{"compound": "K3NaCu2P2", "space_group": "Pm, no. 6", "system": "point defect Cs(K) (site 2 of 3), 1/12 substitution", "method": "AM05", "remark": "doubtful: it includes the strain energy of another functional's geometry", "energy of substitution [eV]": 0.26}
{"compound": "ordered AlAs0.75Sb0.25", "space_group": "Cm, no. 8", "system": "point defect Si(As) (site 3 of 4), 1/12 substitution", "method": "DFT-r2SCAN", "energy of substitution [eV]": 2.11}
{"compound": "Co7Ge3Si", "space_group": "P3m1, no. 156", "system": "point defect Ni(Co) (next to 6 Co, 2 Ge and 3 Si), 1/21 substitution", "method": "r2SCAN+rVV10", "remark": "doubtful: it includes the strain energy of another functional's geometry", "energy of substitution [eV]": -0.54}
{"compound": "WTi2C2Si", "space_group": "P3m1", "system": "Zr substituting for Ti (site 3 of 4), 1 in 16", "method": "MACE-MPA-0 (machine-learned potential)", "energy of substitution [eV]": 0.43}
{"compound": "Hg2Zn3S4Se", "space_group": "Cm, no. 8", "system": "point defect P(S) (site 3 of 4), 1/20 substitution", "method": "optPBE-vdW", "remark": "doubtful: it includes the strain energy of another functional's geometry", "energy of substitution [eV]": 1.86}
{"compound": "Hf6In2S", "space_group": "Fm-3m, no. 225", "system": "point defect Zn(In), 1/8 substitution", "method": "PET-OMAD-S+D3(BJ) (machine-learned potential)", "energy of substitution [eV]": 1.01}
{"compound": "La4NS3Cl3", "space_group": "P6_3mc, no. 186", "system": "point defect P(N), 1/4 substitution", "method": "DFT-HSE06", "remark": "doubtful: it includes the strain energy of another functional's geometry", "energy of substitution [eV]": 2.79}
{"compound": "Sc3InC", "space_group": "R-3m", "system": "P substituting for C, 1 in 7", "method": "DFT-r2SCAN", "energy of substitution [eV]": -0.31}
{"compound": "FePt2Ni9", "space_group": "P4/mmm, no. 123", "system": "point defect Co(Pt), 1/8 substitution", "method": "PET-OMat-S (machine-learned potential)", "energy of substitution [eV]": 0.39}
{"compound": "ZnWO4", "space_group": "P2/c", "system": "Zr substituting for W, 1 in 8", "method": "DFT-r2SCAN", "energy of substitution [eV]": 1.56}
{"compound": "C54 TiSi2", "space_group": "Fddd", "system": "Pd substituting for Si, 1 in 24", "method": "PET-OMat-S (machine-learned potential)", "energy of substitution [eV]": 0.65}
{"compound": "HgSbTeI", "space_group": "Cm, no. 8", "system": "point defect Al(Hg), 1/6 substitution", "method": "DFT-r2SCAN", "energy of substitution [eV]": 0.27}
{"compound": "LiZnBO3", "space_group": "P-1, no. 2", "system": "point defect Ga(B) (site 2 of 2), 1/8 substitution", "method": "MACE-MPA-0 (machine-learned potential)", "energy of substitution [eV]": 2.62}
{"compound": "SrNi3Al2", "space_group": "P6/mmm, no. 191", "system": "point defect In(Al), 1/12 substitution", "method": "r2SCAN+SOC", "energy of substitution [eV]": 0.79}
{"compound": "Ga4Al2PAs5", "space_group": "R3, no. 146", "system": "point defect Se(As) (site 2 of 3), 1/20 substitution", "method": "DFT-r2SCAN", "energy of substitution [eV]": 0.60}
{"compound": "GeS2", "space_group": "I-42d, no. 122", "system": "point defect W(Ge), 1/10 substitution", "method": "PET-OMat-S (machine-learned potential)", "energy of substitution [eV]": 0.86}
{"compound": "WMo2CrN4", "space_group": "P-6m2", "system": "O substituting for N (next to 3 Mo and 3 W), 1 in 16", "method": "DFT-r2SCAN", "energy of substitution [eV]": -0.44}
{"compound": "Ga7Te10", "space_group": "R32, no. 155", "system": "point defect Cu(Te) (site 1 of 5), 1/20 substitution", "method": "DFT-r2SCAN", "remark": "doubtful: it includes the strain energy of another functional's geometry", "energy of substitution [eV]": 3.38}
{"compound": "LaIr2CoAl4", "space_group": "R-3m, no. 166", "system": "point defect Fe(Ir), 1/8 substitution", "method": "DFT-r2SCAN", "energy of substitution [eV]": 2.56}
{"compound": "chalcopyrite MgSiP2", "system": "point defect Ca(Mg), 1/10 substitution", "method": "r2SCAN+D3(BJ)-ATM", "energy of substitution [eV]": -0.34}
{"compound": "A15 Mo3Al", "system": "point defect Cr(Mo), 1/24 substitution", "method": "SevenNet-l3i5 (machine-learned potential)", "energy of substitution [eV]": 0.38}
{"compound": "NaTaN2", "space_group": "I-42d, no. 122", "system": "point defect O(N), 1/16 substitution", "method": "DFT-PBEsol", "energy of substitution [eV]": -1.47}
{"compound": "ZrPtGa", "space_group": "P-62c, no. 190", "system": "point defect Sc(Zr), 1/12 substitution", "method": "PET-OMat-S (machine-learned potential)", "energy of substitution [eV]": -0.26}
{"compound": "TiNi4Cu3", "space_group": "Fmmm, no. 69", "system": "vanadium incorporated on the Ti sublattice, 1/4 substitution", "method": "DFT-PBEsol", "energy of substitution [eV]": 0.86}